{"compound": "amorphous In-Ga-Zn-O (In:Ga:Zn = 2:2:1)", "system": "O atom (neighbours In at 2.15 Å (which has 6 O), In at 2.21 Å (5 O), In at 2.34 Å (5 O), In at 2.40 Å (5 O); 2.6 Å from the defect) at interstitial H (charge -1; as H on metal; nearest metals In at 1.9 Å, In at 2.0 Å, In at 2.2 Å, Zn at 2.9 Å and Ga at 3.2 Å)", "method": "DFT (r2SCAN)", "remark": "such values missed their lab check; a learned potential made the glass; usually not the lowest form at this charge", "¹⁷O quadrupole coupling constant (C_Q) [MHz]": 2.61, "ηQ": 0.38}
{"compound": "gas-phase reaction WF6 + SiH(NH2)3 → WHF5 + SiF(NH2)3", "system": "second reactant: a molecular model of a hydride on nitride; surface modeled: silicon nitride", "method": "ωB97X-D3(BJ)", "singlet TS entropy relative to isolated reactants (T = 298 K, p = 1 bar) [J/(mol K)]": -170.2, "ZPE(TS) − ΣZPE(isolated reactants) for the singlet path [kJ mol⁻¹]": 7.7}
{"compound": "(11-20) face of alpha-AlF3", "system": "top Al atom (originally bonded to 5 F) carrying 1 NMe2 (the surface has 1 F fewer), surface unit cell of 1.39 nm²", "method": "r2SCAN+rVV10", "atoms-in-molecules (AIM) Bader charge of Al [e]": 2.61, "total ligand charge by Bader partitioning [e]": -0.76, "outward relaxation of the Al atom [angstrom]": 0.00, "d_min(Al–surface) [angstrom]": 1.76, "CN of Al to the surface (remaining bonds, excluding ligands)": 3}
{"compound": "gas-phase DI channel e⁻ + WHCl4 → 2e⁻ + WHCl3⁺ + Cl", "method": "CCSD(T)//ωB97X-D3(BJ)", "remark": "not checked against measurements", "thermodynamic threshold (T = 0 K) [eV]": 11.08}
{"compound": "interstitial F in loosely packed, low-density amorphous InGaZnO4 (5.53 g/cm³)", "system": "fluoride when the charge is -1, F bridging Zn, Zn and In at 1.92, 2.02 and 2.39 Å respectively, Fermi level at the CB minimum, μ_F taken from ½F2", "method": "DD-PBE0", "remark": "a learned potential made the glass; not checked against measurements; one site in one model", "E_form, charge state -1 [eV]": -3.98}
{"compound": "beta-AlLi", "space_group": "Fd-3m, No. 227", "method": "RPBE", "remark": "not checked against measurements", "specific Sharvin conductance, (001) plane [×10¹⁵ S/m²]": 0.235, "specific Sharvin conductance, (110) plane [×10¹⁵ S/m²]": 0.234, "specific Sharvin conductance, (111) plane [×10¹⁵ S/m²]": 0.228, "mean ballistic G/A, averaged over all planes [×10¹⁵ S/m²]": 0.234}
{"compound": "bare C54-TiSi2(001)", "system": "inhibitor layer of (dimethylamino)trimethylsilane (bound by SiMe3(NMe2) → SiC3H9* + C2H6N*), 1.57 nm² cell", "method": "r2SCAN+rVV10", "remark": "this method missed its lab check on layers' densities and losses; the slab has a lower form", "differential adsorption reaction energy per molecule, 0 → 0.6 molecules/nm² (negative = exothermic) [eV]": -1.38, "differential adsorption reaction energy per molecule, 0.6 → 1.3 molecules/nm² (negative = exothermic) [eV]": -1.20}
{"compound": "methylated amorphous SiO2 (a model of SiOCH), with 2.8 Si-CH3 and 1.4 OH per nm²", "system": "reaction O-H* + Ru(EtCp)2 → O-Ru(EtCp)* + EtCpH (Ru(EtCp)2 = bis(ethylcyclopentadienyl)ruthenium) at a full inhibitor layer of bis(dimethylamino)dimethylsilane (bound by SiMe2(NMe2)2 + H* → SiC4H12N* + C2H7N; 0.7 per nm²), 1.45 nm² cell, gas at 10 Pa", "method": "transition-state theory on ωB97M-V//r2SCAN+rVV10", "remark": "not checked against measurements; an unconfirmed saddle; one patch of a glass that a learned potential made; the slab may have a lower form; with estimated vibrations", "Arrhenius activation energy referenced to the adsorbed state at 250 °C [eV]": 2.67, "log10 k_fwd (k_fwd in s⁻¹, adsorbed reactant) at 250 °C": -12.6, "log10(k_−1/s⁻¹) for the reverse step at 250 °C": 6.9, "log10 of the reaction probability at 250 °C": -23.5}